Computed values

| formula | symmetry | theory | result |
|---|---|---|---|
| YNiSb2 | P4/nmm | r2SCAN+U | net spin moment 0.00 μ_B/atom |
| Ni11Fe2O14 | P-1 | HSE06 | theoretical bandgap 3.10 eV |